Calculated properties

## slab model of the orthorhombic Pca21 Hf0.5Zr0.5O2 (001) surface (free-standing, 6 cation layers), polar axis c, Hf and Zr in alternating planes, 1×2 cell, with 2 OH⁻ on the positive face and 2 H⁺ on the negative face, doped with 2 In for Hf and 1 O vacancy per 53 Å² cell, dopants in the outermost cation layer at the negative face
r2SCAN+rVV10 results
remark: not checked against measurements; includes a lasting rearrangement of the host
mean effective coordination number of In: 4.9
mean bond length of In: 2.115 Å
mean Bader charge of In: 1.92 e
shortest distance from In to In: 3.69 Å
shortest distance from In to O vacancy: 2.46 Å
mean change in the bond vectors far from the dopants: 0.01 Å